Computed values

formula & space group & case & theory & result \\
\hline
CaF2-type CoSi$_2$ & - & +1.2% isotropic strain within the (001) plane & DFT (PBE) & density of states within about 0.2 eV of the Fermi level 0.355 states/eV per atom; mean Fermi velocity 7.244 10⁵ m/s; energy relative to the unstrained cell 2.099 meV/atom; mean in-plane stress, positive in tension 2.281 GPa \\
hcp Ir & P63/mmc & +2% biaxial strain in the (0001) plane & DFT-LDA & density of states within about 0.2 eV of the Fermi level 1.213 states/eV per atom; mean in-plane stress, positive in tension 12.89 GPa \\